HISS run on HfSiO4 (#141), zinc dopant on a hafnium site (Zn_{Hf}), net magnetization 1 μB (q = +1), 0 μB (q = 0) (remark: the same atoms are lower as another defect; such values missed their lab check) finished: effective phonon energy ħΩ in charge state +1, along the +1/0 configuration coordinate = 29 meV, energy released on relaxing charge state 0 from the equilibrium geometry of charge state +1 to its own = 1.63 eV, Huang–Rhys factor on the q = 0 potential energy surface, starting from the q = +1 structure = 44, effective phonon energy ħΩ in charge state 0, along the +1/0 configuration coordinate = 32 meV, emission FWHM at 0 K for electron capture in charge state +1 = 0.61 eV
r2SCAN meta-GGA run on HfZrO4 (Pc), vacancy of Hf, net spin 0 μB at charge -2 and 1 μB at charge -3, in a metastable form at charge -3 (remark: one charge is never the lowest (negative U); one vibration describes it poorly; such values missed their lab check) finished: effective phonon energy ħΩ in charge state -2, along the -2/-3 configuration coordinate = 79 meV, effective phonon energy ħΩ in charge state -3, along the -2/-3 configuration coordinate = 48 meV
HSE06 hybrid DFT run on cubic GaAs, oxygen–hydrogen defect pair (O_{As}–H_{i}), net magnetization 1 μB (q = +1), 0 μB (q = 0), metastable geometry for q = 0 (remark: one charge is never the lowest (negative U); it has rearranged away from the named sites; one vibration describes it poorly; such values missed their lab check) finished: effective phonon energy ħΩ in charge state +1, along the +1/0 configuration coordinate = 13 meV, Huang–Rhys factor on the q = 0 potential energy surface, starting from the q = +1 structure = 44, effective phonon energy ħΩ in charge state 0, along the +1/0 configuration coordinate = 14 meV, emission FWHM at 0 K for electron capture in charge state +1 = 0.10 eV
HSE06 hybrid DFT run on 4H-SiC (P63mc), Al on Si's site next to Ge on Si's site, on the hexagonal site of Si and the hexagonal site of Si, net spin 1 μB at charge 0 and 0 μB at charge -1 (remark: the pair isn't bound at some charges; such values missed their lab check) finished: effective phonon energy ħΩ in charge state 0, along the 0/-1 configuration coordinate = 49 meV, energy released on relaxing charge state -1 from the equilibrium geometry of charge state 0 to its own = 0.20 eV, Huang–Rhys factor on the q = -1 potential energy surface, starting from the q = 0 structure = 2.4, effective phonon energy ħΩ in charge state -1, along the 0/-1 configuration coordinate = 64 meV, emission FWHM at 0 K for electron capture in charge state 0 = 0.33 eV
DD-r2SCAN run on diamond-cubic Ge (#227), nitrogen–tin defect pair (N_{Ge}–Sn_{Ge}), net magnetization 1 μB (q = 0), 0 μB (q = -1) (remark: one vibration describes it poorly; such values missed their lab check) finished: effective phonon energy ħΩ in charge state 0, along the 0/-1 configuration coordinate = 23 meV, Huang–Rhys factor on the q = -1 potential energy surface, starting from the q = 0 structure = 8.0, effective phonon energy ħΩ in charge state -1, along the 0/-1 configuration coordinate = 15 meV